Computed values

Crystal & Space group & Method & Result \\
\hline
CsRbRuO4 & P21/m & r2SCAN & magnitude of the Rb quadrupole coupling constant 15.5 MHz; highest zero-field quadrupole resonance frequency of the Rb nuclei 8.02 MHz; ruthenium electric field gradient (V$_{zz}$) 0.37 ×10²¹ V/m²; asymmetry parameter η of the Ru EFG tensor 0.80; magnitude of the Ru quadrupole coupling constant 4.16 MHz; highest zero-field quadrupole resonance frequency of the Ru nuclei 1.14 MHz \\
MgPd3Sn3 & R-3 & r2SCAN & magnitude of the Pd quadrupole coupling constant 27.1 MHz; highest zero-field quadrupole resonance frequency of the Pd nuclei 8.10 MHz; tin electric field gradient (V$_{zz}$) -14.4 ×10²¹ V/m²; asymmetry parameter η of the Sn EFG tensor 0.55 \\